Simulation summary

Ni2Si (Pnma), 0.2 at.% excess Ni by r2SCAN + dilute-defect thermodynamics (remark: this method missed its lab check on diffusion in compounds; a lower path may exist) => Q<sub>eff</sub> for b-axis diffusion via divacancies at 300 °C, E<sub>f</sub> + E<sub>m</sub> 2.53 eV
niobium trialuminide (I4/mmm, No. 139), 0.2 at% Al above stoichiometry, D0_22 (tI8) polymorph by r2SCAN + dilute-defect thermodynamics (remark: this method missed its lab check on diffusion in compounds; a lower path may exist) => effective diffusion activation energy parallel to c at 300 °C, divacancy mechanism, including formation and migration terms 6.03 eV
Al1 Zr1 (Cmcm, No. 63), 0.2 at.% Zr-rich by RPBE + dilute-defect thermodynamics (remark: the same calculation in r2SCAN missed its lab check on diffusion in compounds; a lower path may exist) => effective activation energy for divacancy-mediated diffusion along the a axis at 300 °C (formation + migration) 4.95 eV
Al2 Ti1 (Cmmm, No. 65), 0.2 at.% Al excess, a < b by PBEsol + dilute-defect thermodynamics (remark: the same calculation in r2SCAN missed its lab check on diffusion in compounds; a lower path may exist) => Q<sub>eff</sub> for b-axis diffusion via divacancies at 300 °C, E<sub>f</sub> + E<sub>m</sub> 4.14 eV, effective Arrhenius activation energy at 300 °C for interstitial diffusion of Ti along [010], defect formation included 6.78 eV
palladium silicide (P-62m, No. 189), 0.2 at.% Pd-rich by RPBE + dilute-defect thermodynamics (remark: the same calculation in r2SCAN missed its lab check on diffusion in compounds; a lower path may exist; may depend on the cell's size; the crystal distorts easily, so it may depend on the cell) => effective diffusion activation energy parallel to c at 300 °C, divacancy mechanism, including formation and migration terms 1.95 eV
Re2Al (I4/mmm), 0.2 at.% excess Al by r2SCAN + dilute-defect thermodynamics (remark: this method missed its lab check on diffusion in compounds; a lower path may exist) => in-plane (⟂ c) effective diffusion activation energy at 300 °C, divacancy mechanism, including formation and migration terms 8.12 eV, effective activation energy of diffusion perpendicular to the c axis at 300 °C, Al interstitial mechanism, formation and migration included 6.78 eV, effective activation energy of diffusion perpendicular to the c axis at 300 °C, Re interstitial mechanism, formation and migration included 9.58 eV
ruthenium aluminide (Pm-3m, No. 221), 0.2 at.% Ru-rich by PBEsol + dilute-defect thermodynamics (remark: the same calculation in r2SCAN missed its lab check on diffusion in compounds; a lower path may exist; uses lower magnetic states in which it wasn't relaxed) => effective activation energy for divacancy-mediated diffusion at 300 °C (formation + migration) 6.14 eV, Arrhenius activation energy of diffusion by Al interstitials at 300 °C, including defect formation and migration 6.40 eV
titanium disilicide (Fddd, No. 70), 0.2 at.% excess Ti, axis setting a < b < c by RPBE + dilute-defect thermodynamics (remark: the same calculation in r2SCAN missed its lab check on diffusion in compounds; a lower path may exist) => effective diffusion activation energy parallel to c at 300 °C, divacancy mechanism, including formation and migration terms 6.38 eV